Simulation summary

With PBE0@PBE, we obtain for MoSeTe in P-6m2, no. 187 (P-6m2 atomic arrangement with 0% mixed pairs) a theoretical band gap of 1.8 eV.